Calculated properties

Task: estimate the r²SCAN result for tetragonal Nb2MnSi2 in No. 127 (remark: not the ground state).
Answer: density of electronic states g(E) within roughly 0.2 eV on either side of the Fermi level 0.387 states/eV per atom, near-EF spin polarization 42.41 % and maximum local spin moment 3.460 μB